Simulation summary

monoclinic hafnium oxide, Ti–C defect pair (TiHf–CO), charge -1, spin 1/2, on the O site with 4 Hf at a mean 2.20 Å, about C1 symmetry, nucleus: Ti with 6 O at 1.93 to 2.36 Å and 1 C at 1.98 Å, part of the defect, 1.98 Å from the atom with the most spin / r2SCAN on HSE06 geometries (remark: not checked against measurements; this charge is never the stable one) / ⁴⁷Ti quadrupolar coupling constant: -53.6 MHz